DFT results

Crystal	Space group	System	Theory	Result
InGaScAlO6	Cm	-	PBE0	computed VBM–CBM gap 5.4 eV
Zr5AsPTe4	R3m	-1% biaxial strain in the (0001) plane	PBE+D3(BJ)	DOS within ~0.4 eV of E$_F$ 0.313 states/eV per atom; ΔE vs. the undeformed cell 2.052 meV/atom; average in-plane stress (σ$_{xx}$ + σ$_{yy}$)/2 (tensile > 0) -1.424 GPa
Sc2AlGa2N5	R3m	-	LAK	harmonic mean of the directional hole effective masses 0.776 m_e
tetragonal K$_2$SnBr$_6$	-	+2.4% biaxial (001) strain at constant perpendicular cell length	DFT-PBE	average distance from each atom to its closest neighbor 2.850 Å; shortest Sn–neighbor distance in the first coordination shell 2.657 Å; largest Sn–ligand distance in the first coordination shell 2.659 Å
HfZrGeSiO8	I-4	-2.4% uniaxial strain along [001]	revPBE	computed E$_g$ (direct) 4.339 eV
cubic Ru$_2$FeTa	Fm$\bar{3}$m	-	PET-OMat-S (machine-learned potential)	longitudinal sound velocity v$_l$ (polycrystalline) 5.267 km/s; transverse wave speed c$_T$ in a polycrystalline solid 2.663 km/s; elastic Debye temperature θ$_D$ 362.7 K
orthorhombic CoNi$_3$Si$_8$	Cmmm	ε_[001] = +2%, uniaxial	DFT-r2SCAN	DOS within ~0.4 eV of E$_F$ 0.186 states/eV per atom
GaAlAsSb	R3m	+2.4% biaxial strain in the (0001) plane	PET-OMAD-S (machine-learned potential)	atomic volume 27 Å^3/atom